- wurtzite AlN, Cr_Al center, charge 0, spin 3/2, about Cs symmetry, nucleus: Al with 4 N at 1.85 to 1.90 Å, 3.15 Å from the atom with the most spin, mean of 2 alike: HSE06 (remark: the isotropic part lacks core polarization) smallest-magnitude principal value of the ²⁷Al hyperfine tensor 3.88 MHz, intermediate-magnitude principal value of the ²⁷Al hyperfine tensor 4.65 MHz, largest-magnitude principal value of the ²⁷Al hyperfine tensor 5.92 MHz